Q: What does r2SCANh give for K2PdH4 (P4/mmm, #123)?
A: The theoretical band gap is 2.7 eV.

Task: estimate the DFT (r2SCAN) result for HoRhSn (P-62m, #189).
Answer: energy of formation -1.0 eV per atom

Q: What does r2SCAN+U fit to orders, mean field give for LiVOF3 (P21)?
A: The mean-field Curie temperature by the fit to orders is 170 K.

Q: What does hybrid DFT (HSE06) give for TlYS2 (P63/mmc, #194)?
A: The theoretical least direct gap is 3.13 eV and the density is 5.65 g/cm³.

Q: What does DFT (r2SCAN) give for LuMg2AlSe5 (P-3m1, #164)?
A: The theoretical band gap is 0.7 eV.

Q: What does r2SCAN+rVV10 give for PbO·2H2O (Cmc21, #36)?
A: The density is 4.73 g/cm³, the energy above competing phases is 71 meV/atom and the cohesive energy is 3.67 eV/atom.

Q: What does DFT (r2SCAN) give for Fe12CuN4 (Im-3, #204)?
A: The largest atomic moment is 2.69 μB, the magnetisation is 0.75 T, the size of the spin polarisation at Fermi level is 5 % and the lead of parallel spins over the best other order is -15 meV per magnetic atom.

Task: estimate the hybrid DFT (HSE06) result for Cs3LiPb5 (I4mm, #107).
Answer: theoretical least direct gap 1.22 eV

Q: What does DFT (PBE) give for Li2CaPb (Fm-3m, #225)?
A: The energy of formation is -0.4 eV per atom.

Q: What does DFT (r2SCAN) give for NaAu2Sn (Cmcm)?
A: The shear modulus is 13 GPa and the Young's modulus is 36 GPa.

Q: What does hybrid DFT (HSE06) give for La2AuO2F3 (C2/m, #12)?
A: The theoretical band gap is 4.9 eV.

Task: estimate the DFT (r2SCAN) result for Y3Mg3Al2Si (P-6, #174).
Answer: bulk modulus 64 GPa

Q: What does DFT (r2SCAN) give for siderite (FeCO3)?
A: The spin polarisation of a current along its best direction is 0.0 %, the largest altermagnetic splitting is 0.00 eV, the mean altermagnetic splitting is 0.000 eV and the lead of the best altermagnetic order over the best other is -1.9 meV per magnetic atom.

Task: estimate the r2SCAN+rVV10 result for Au2O(SO4) (Cmme, #67).
Answer: energy of formation -0.5 eV per atom

Task: estimate the DFT (r2SCAN) result for Ga3PSe3 (C2221, #20).
Answer: energy of formation -0.6 eV per atom

Task: estimate the DFT (r2SCAN) result for Li2Be3GeN4 (P-3m1, #164).
Answer: net moment 0.0 μB per atom